Computed values

* Co$_{2}$NiAl$_{4}$ in P4/mmm: DFT (r2SCAN) (remark: the magnetic order is undecided) largest atomic moment 0.83 μB, magnetisation 0.14 T, size of the spin polarisation at Fermi level 32 %, lead of parallel spins over the best other order 2.8 meV per magnetic atom
* Ti3In5 in Cmmm: DFT (r2SCAN) largest atomic moment 0.88 μB, magnetisation 0.00 T, size of the spin polarisation at Fermi level 0.0 %, lead of parallel spins over the best other order -9.3 meV per magnetic atom
* Pa$_{3}$Mo$_{3}$Ga$_{8}$ in Immm: DFT (r2SCAN) largest atomic moment 0.86 μB, magnetisation 0.00 T, size of the spin polarisation at Fermi level 0.0 %, lead of parallel spins over the best other order -6.8 meV per magnetic atom
* Li$_{3}$Cu$_{4}$CoO$_{8}$ in C2/m: DFT (r2SCAN) largest atomic moment 0.66 μB, magnetisation 0.13 T, size of the spin polarisation at Fermi level 64 %, lead of parallel spins over the best other order 4 meV per magnetic atom
* HfTaRu2 in Fm-3m: DFT (r2SCAN) (remark: the magnetic order is undecided) largest atomic moment 0.20 μB, magnetisation 0.06 T, size of the spin polarisation at Fermi level 41 %, lead of parallel spins over the best other order 0.3 meV per magnetic atom
* RaRuCl6 in R-3m: r²SCAN+rVV10 largest atomic moment 1.29 μB, magnetisation 0.00 T, lead of parallel spins over the best other order -16 meV per magnetic atom
* Li$_{3}$Fe$_{2}$O$_{5}$ in C2/m: DFT (r2SCAN) largest atomic moment 3.45 μB, magnetisation 0.00 T, lead of parallel spins over the best other order -147 meV per magnetic atom
* Mn3NbO6 in P1: r²SCAN+rVV10 largest atomic moment 3.98 μB, magnetisation 0.43 T, lead of parallel spins over the best other order -51 meV per magnetic atom
* Li2IrPt in Pmm2: r²SCAN+rVV10 largest atomic moment 0.20 μB, magnetisation 0.00 T, size of the spin polarisation at Fermi level 0.0 %, lead of parallel spins over the best other order -1.1 meV per magnetic atom
* SrYbNi$_{2}$N$_{2}$ in P-4m2: DFT (r2SCAN) largest atomic moment 0.54 μB, size of the spin polarisation at Fermi level 55 %
* Ba$_{8}$Ge in Fm-3m: DFT (r2SCAN) largest atomic moment 0.10 μB, magnetisation 0.03 T, size of the spin polarisation at Fermi level 46 %
* Mn$_{2}$SnS$_{4}$ in Cmmm: DFT (r2SCAN) largest atomic moment 4.33 μB, magnetisation 0.00 T, lead of parallel spins over the best other order -94 meV per magnetic atom
* VO in Pmmn: r²SCANh largest atomic moment 2.14 μB, magnetisation 0.00 T, lead of parallel spins over the best other order -370 meV per magnetic atom
* LuCrSeS in R3m: DFT (r2SCAN) largest atomic moment 3.79 μB, magnetisation 0.54 T
* LaPtSn in F-43m: r²SCAN+rVV10 largest atomic moment 0.15 μB, magnetisation 0.12 T, size of the spin polarisation at Fermi level 70 %, lead of parallel spins over the best other order 9.7 meV per magnetic atom
* HfZrBr$_{4}$Cl$_{2}$ in C2/m: r²SCAN+rVV10 largest atomic moment 0.05 μB, magnetisation 0.00 T, size of the spin polarisation at Fermi level 4 %, lead of parallel spins over the best other order 0.0 meV per magnetic atom